Q: What does RPBE//r2SCAN+rVV10 give for the reaction O-SiHCl2* + N2O → O-SiCl2(OH)* + N2 (oxidant's insertion; following O-H* + SiHCl3 → O-SiHCl2* + HCl; the grafted Si is bonded to one O of the surface) on SiO2(101) (α-cristobalite, 4.9 single silanols/nm²) (computational cell spanning 1.63 nm^2) (remark: not checked against measurements)?
A: The activation barrier (from the adsorbed state) is 2.03 eV, the transition-state energy (relative to the separated reactants) is 2.10 eV, the reverse barrier (from the adsorbed products) is 5.47 eV and the overall barrier (largest rise from any state to a later one, desorption included) is 2.10 eV.